HSE06 on r²SCAN geometries gives an O atom (bonded to 4 In; 3.93 Å from the defect) at interstitial H (charge +1; as a hydroxyl; nearest metals In at 2.4 Å, In at 2.5 Å, Ga at 2.6 Å, In at 2.8 Å and In at 3.0 Å) in amorphous In-Ga-Zn-O (In:Ga:Zn = 2:1:1) (remark: such values missed their lab check; a learned potential made the glass; the sign means little, as η is near 1) a C_Q(¹⁷O) of 2.06 MHz.

LAK on r²SCAN geometries gives an O atom (bonded to 3 In and 1 Ga; to 3 In without the defect; 2.60 Å from the defect) at interstitial H (charge -1; as H on metal; nearest metals In at 1.8 Å, In at 1.9 Å, Zn at 2.6 Å, Ga at 2.8 Å and In at 3.4 Å) in a-InGaZnO4 at a low density of 5.24 g/cm³ (remark: such values missed their lab check; a learned potential made the glass; usually not the lowest form at this charge; includes a lasting rearrangement of the glass) a C_Q(¹⁷O) of 2.81 MHz.

HSE06 on r²SCAN geometries predicts that an O atom (bonded to 3 In and 1 Zn; 3.75 Å from the defect) at interstitial H (charge -1; as H on metal; nearest metals In at 1.7 Å, In at 2.1 Å, Zn at 2.9 Å, Ga at 3.0 Å and In at 3.1 Å) in amorphous In-Ga-Zn oxide (In:Ga:Zn = 4:2:3) (remark: such values missed their lab check; a learned potential made the glass; usually not the lowest form at this charge) has a C_Q(¹⁷O) of -3.50 MHz.

DFT (r2SCAN) predicts that an O atom (bonded to 2 In and 1 Ga; 3.20 Å from the defect) at interstitial H (charge -1; as a hydroxyl; nearest metals In at 2.6 Å, In at 2.6 Å, In at 2.7 Å, Ga at 2.8 Å and In at 2.8 Å) in amorphous In-Ga-Zn-O (In:Ga:Zn = 2:2:1) (remark: such values missed their lab check; a learned potential made the glass; it may ionize in a larger cell; metals trap two of the electrons, and in HSE06 such forms are almost never as stable as charge +1) has a C_Q(¹⁷O) of 3.59 MHz and a ηQ of 0.21.

HSE06 on r²SCAN geometries gives an O atom (bonded to 2 Ga and 1 Zn at 1.88 to 1.91 Å) in amorphous In-Ga-Zn-O (In:Ga:Zn = 1:4:1) (defect-free, quenched sample 2) (remark: such values missed their lab check; a learned potential made the glass) a C_Q(¹⁷O) of 6.30 MHz.

DFT (r2SCAN) predicts that an O atom (bonded to 1 Ga and 3 Zn; 2.34 Å from the defect) at interstitial H (charge -1; as a hydroxyl; nearest metals Zn at 2.4 Å, Ga at 2.4 Å, Zn at 2.6 Å, Ga at 2.9 Å and Zn at 3.2 Å) in amorphous In-Ga-Zn-O (In:Ga:Zn = 1:3:6) (remark: such values missed their lab check; a learned potential made the glass; it may ionize in a larger cell; metals trap two of the electrons, and in HSE06 such forms are almost never as stable as charge +1) has a C_Q(¹⁷O) of -2.24 MHz and a ηQ of 0.81.

LAK on r²SCAN geometries predicts that an O atom (bonded to 1 In and 3 Zn; 3.82 Å from the defect) at interstitial H (charge +1; as a hydroxyl; nearest metals Zn at 2.2 Å, Zn at 2.4 Å, Zn at 2.5 Å, In at 2.6 Å and In at 2.7 Å) in a-InZnO (In:Zn = 1:1) (remark: such values missed their lab check; a learned potential made the glass; includes a lasting rearrangement of the glass) has a C_Q(¹⁷O) of 2.83 MHz.

DFT (r2SCAN) predicts that an O atom (bonded to 2 In and 2 Zn; 3.97 Å from the defect) at interstitial H (charge +1; as a hydroxyl; nearest metals Zn at 2.2 Å, Zn at 2.5 Å, In at 2.6 Å, In at 2.8 Å and In at 2.8 Å) in amorphous In-Ga-Zn-O (In:Ga:Zn = 1:1:2) (remark: such values missed their lab check; a learned potential made the glass; the sign means little, as η is near 1) has a C_Q(¹⁷O) of 1.28 MHz and a ηQ of 0.98.

HSE06 on r²SCAN geometries predicts that an O atom (bonded to 3 In; 2.93 Å from the defect) at an O vacancy (charge 0; the missing O was bonded to 3 In and 1 Zn; nearest metals Zn at 1.6 Å, In at 1.9 Å, In at 2.5 Å, In at 2.9 Å and In at 3.1 Å) in amorphous In-Ga-Zn-O (In:Ga:Zn = 3:1:2) (remark: such values missed their lab check; a learned potential made the glass; it may ionize in a larger cell) has a C_Q(¹⁷O) of 5.83 MHz.

DFT (r2SCAN) predicts that an O atom (bonded to 1 Ga and 3 Zn; 3.79 Å from the defect) at an O vacancy holding one H (charge -1; as H on metal; the missing O was bonded to 2 Ga and 2 Zn; nearest metals Ga at 1.4 Å, Ga at 1.7 Å, Ga at 2.1 Å, Ga at 3.0 Å and Ga at 3.6 Å) in a-GaZnO (Ga:Zn = 5:1) (remark: such values missed their lab check; a learned potential made the glass; metals trap two of the electrons, and in HSE06 such forms are almost never as stable as charge +1) has a C_Q(¹⁷O) of -2.81 MHz and a ηQ of 0.41.

LAK on r²SCAN geometries predicts that an O atom (bonded to 2 In and 1 Ga; 3.59 Å from the defect) at an O vacancy (charge +2; the missing O was bonded to 2 In and 1 Ga; nearest metals In at 2.1 Å, In at 2.7 Å, Ga at 3.0 Å, Ga at 3.1 Å and Ga at 3.2 Å) in a-InGaO (In:Ga = 1:1) (remark: such values missed their lab check; a learned potential made the glass; includes a lasting rearrangement of the glass) has a C_Q(¹⁷O) of 5.52 MHz.

HSE06 on r²SCAN geometries gives an O atom (bonded to 1 In, 1 Ga and 2 Zn; 2.84 Å from the defect) at interstitial H (charge -1; as a hydroxyl; nearest metals Ga at 2.4 Å, Zn at 2.6 Å, In at 3.0 Å, Ga at 3.1 Å and Zn at 3.3 Å) in amorphous In-Ga-Zn-O (In:Ga:Zn = 1:3:2) (remark: such values missed their lab check; a learned potential made the glass; metals trap two of the electrons, and in HSE06 such forms are almost never as stable as charge +1; includes a lasting rearrangement of the glass) a C_Q(¹⁷O) of 2.02 MHz.